Calculated properties

| crystal | space group | case | functional | remark | result |
|---|---|---|---|---|---|
| orthorhombic Al5As3S3 | Pmm2 | S-site vacancy, Wyckoff site 2h, x = 0.5, y = 0.34, z = 0.27 | hybrid DFT (HSE06) | - | (2+/0) thermodynamic transition level above the valence band edge 0.83 eV; (2+/0) thermodynamic transition level below the conduction band edge 1.47 eV; (0/-) thermodynamic transition level above the valence band edge 1.73 eV; (0/-) thermodynamic transition level below the conduction band edge 0.57 eV; (-/2-) thermodynamic transition level above the valence band edge 2.09 eV; (-/2-) thermodynamic transition level below the conduction band edge 0.21 eV |
| trigonal calcium zinc arsenide (CaZn2As2) | P-3m1 | Zn-on-As antisite defect | DD-RSH-CAM | - | (+/0) thermodynamic transition level above the valence band edge 0.51 eV; (+/0) thermodynamic transition level below the conduction band edge 0.85 eV; (0/-) thermodynamic transition level above the valence band edge 0.77 eV; (0/-) thermodynamic transition level below the conduction band edge 0.58 eV; (-/2-) thermodynamic transition level above the valence band edge 1.09 eV; (-/2-) thermodynamic transition level below the conduction band edge 0.27 eV |
| α-Al2O3 | R-3c | Ge on Al's site next to Mg on Al's site | hybrid DFT (HSE06) | - | (+/0) thermodynamic transition level above the valence band edge 0.20 eV; (+/0) thermodynamic transition level below the conduction band edge 7.91 eV; (0/2-) thermodynamic transition level above the valence band edge 6.08 eV; (0/2-) thermodynamic transition level below the conduction band edge 2.02 eV |
| orthorhombic La4SiO8 | Pnma | substitutional Cr impurity at the La site, Wyckoff 4c, x = 0.01, y = 0.25, z = 0.01 | r²SCAN with HSE06 band edges | - | (3+/2+) thermodynamic transition level above the valence band edge 0.95 eV; (3+/2+) thermodynamic transition level below the conduction band edge 4.75 eV; (2+/+) thermodynamic transition level above the valence band edge 1.83 eV; (2+/+) thermodynamic transition level below the conduction band edge 3.87 eV; (+/0) thermodynamic transition level above the valence band edge 2.75 eV; (+/0) thermodynamic transition level below the conduction band edge 2.95 eV |
| Cu3GaAl2Se6 | C2 | Si on Ga's site | DD-RSH-CAM | further charges may be stable | (+/-) thermodynamic transition level above the valence band edge 2.21 eV; (+/-) thermodynamic transition level below the conduction band edge 0.39 eV |
| tetragonal copper magnesium oxide (Cu2MgO4) | I4_1/a | O self-interstitial | r²SCAN with HSE06 band edges | - | (2+/+) thermodynamic transition level above the valence band edge 0.68 eV; (2+/+) thermodynamic transition level below the conduction band edge 1.44 eV; (+/0) thermodynamic transition level above the valence band edge 1.01 eV; (+/0) thermodynamic transition level below the conduction band edge 1.11 eV |
| Cd4ZnSe5 | R3m | Dy on Cd's site, site 3a at 0 0 0 | hybrid DFT (HSE06) | 4f levels left out | (+/0) thermodynamic transition level above the valence band edge 1.55 eV; (+/0) thermodynamic transition level below the conduction band edge 0.02 eV |
| rhombohedral ordered Mg0.5Zn0.5O | R-3m | O-site vacancy | r²SCAN with HSE06 band edges | further charges may be stable | (2+/+) thermodynamic transition level above the valence band edge 2.67 eV; (2+/+) thermodynamic transition level below the conduction band edge 1.79 eV; (+/0) thermodynamic transition level above the valence band edge 2.91 eV; (+/0) thermodynamic transition level below the conduction band edge 1.56 eV |